Computed values

At the r²SCAN level, the (331) surface of Ta2NbIr (Fm-3m) shows a work function of 4.09 eV.
According to r²SCAN, a (100)-oriented surface of rock salt yttrium(III) nitride (Fm-3m) has an adsorption energy of whole H2 in r2SCAN of -0.08 eV.
At the HSE level, CsAsBr4 (P21/c) shows a calculated band gap of 3.58 eV.
According to r²SCAN, BaMn3O6 (C2/m) has a volume of 11.5 Å³ per atom.
At the r²SCAN level, the (100) surface of NiIr3Si2 (P-4m2) shows an adsorption energy of CO by r2SCAN of -2.40 eV.
At the r²SCAN level, Mg2MnWO6 (P21/c) shows a density of 6.01 g/cm³, an energy above competing phases of 67 meV/atom and a cohesive energy of 5.67 eV/atom.
According to r²SCAN, Ru at infinite dilution in RuPd15B8 (Cm) has a heat of solution of the dopant of 0.14 eV, a heat of solution of the dopant at saturation of 0.66 eV, a change of volume by one atom of the dopant of -0.9 Å³ and a binding energy of the dopant with a vacancy of -0.36 eV.
At the r²SCAN+rVV10 level, a (111)-oriented surface of cubic trizinc dinitride shows a semilocal electron affinity of 3.89 eV and a semilocal ionisation energy of 4.02 eV.
At the HSE level, Pb2MgO5 (Cmcm) shows a least vertical distance from the electrons' band to the next, near its edge, in HSE06, up to 5 eV of 2.04 eV.
At the HSE level, CsAgO (I4/mmm) shows a calculated least direct gap of 2.76 eV.
At the r²SCAN+rVV10 level, FeTaTe3 (P21/m) shows a net moment of 0.00 μB per atom.
At the r²SCAN level, the (114) surface of ZrZn8Ge3Si4P16 (I-4) shows a surface energy of 0.95 J/m².